{"compound": "diamond cubic Si", "space_group": "Fd-3m", "system": "S on Si's site next to a vacancy of Si, charge -1, spin 1/2, about Cs symmetry, nucleus: S with 3 Si at 2.31 Å, part of the defect, 3.76 Å from the atom with the most spin", "method": "PBEsol on HSE06 geometries", "remark": "not a gapped ground state in this method; sensitive to the k-mesh; rough, as it's sensitive to the k-mesh; the isotropic part lacks core polarization", "isotropic component of the sulfur-33 hyperfine interaction [MHz]": 38.7, "³³S axial hyperfine coupling constant b (where A∥ = a + 2b) [MHz]": -0.15}